compound; symmetry; system; theory; remark; work function φ [eV]; experiment
MnPd2Ga; -; (100)-oriented slab, about 8 Å thick ({110} on the underlying tetragonal axes), with Cd for the outermost Ga; r²SCAN; -; 4.19; -
tetragonal rutile vanadium dioxide(101) surface; -; 11.9 Å film; HSE; -; 5.60; VO2 (P21/c): work function = 4.81 eV
hexagonal CaPtP(11-20) surface; P-6m2; 10.0 Å film; r2SCAN+D3(BJ)+SOC; -; 4.04; -
monoclinic SbVO4(001) surface; P21/c; 10.3 Å film; GGA-PBEsol; not the ground state; 4.95; -